{"formula": "amorphous In-Ga-Zn oxide (In:Ga:Zn = 5:1:6)", "case": "6 Ga atoms, defect-free, quenched sample 2", "xc": "r²SCAN", "remark": "not checked against measurements; a learned potential made the glass", "standard deviation over atoms of the initial-state Ga 1s shift [eV]": 0.16, "lowest initial-state Ga 1s binding-energy shift (relative to their mean) [eV]": -0.17, "highest initial-state Ga 1s binding-energy shift (relative to their mean) [eV]": 0.29}
{"formula": "amorphous indium-gallium oxide (3:1 In:Ga)", "case": "18 Ga atoms, pristine structure from quench run 2", "xc": "r²SCAN", "remark": "not checked against measurements; a learned potential made the glass", "standard deviation over atoms of the initial-state Ga 1s shift [eV]": 0.25, "lowest initial-state Ga 1s binding-energy shift (relative to their mean) [eV]": -0.37, "highest initial-state Ga 1s binding-energy shift (relative to their mean) [eV]": 0.61}
{"formula": "a-In–Ga–Zn–O with cation ratio In:Ga:Zn = 10:1:1", "case": "6 Ga atoms, pristine structure from quench run 4", "xc": "r²SCAN", "remark": "not checked against measurements; a learned potential made the glass", "standard deviation over atoms of the initial-state Ga 1s shift [eV]": 0.17, "lowest initial-state Ga 1s binding-energy shift (relative to their mean) [eV]": -0.19, "highest initial-state Ga 1s binding-energy shift (relative to their mean) [eV]": 0.31}
{"formula": "amorphous InGaZnO4 with a low mass density of 5.53 g cm⁻³", "case": "24 Ga atoms, pristine structure from quench run 4", "xc": "r²SCAN", "remark": "not checked against measurements; a learned potential made the glass", "standard deviation over atoms of the initial-state Ga 1s shift [eV]": 0.34, "lowest initial-state Ga 1s binding-energy shift (relative to their mean) [eV]": -0.94, "highest initial-state Ga 1s binding-energy shift (relative to their mean) [eV]": 0.47}
{"formula": "a-In–Ga–Zn–O with cation ratio In:Ga:Zn = 3:1:2", "case": "12 Ga atoms, pristine structure from quench run 7", "xc": "r²SCAN", "remark": "not checked against measurements; a learned potential made the glass", "standard deviation over atoms of the initial-state Ga 1s shift [eV]": 0.13, "lowest initial-state Ga 1s binding-energy shift (relative to their mean) [eV]": -0.20, "highest initial-state Ga 1s binding-energy shift (relative to their mean) [eV]": 0.31}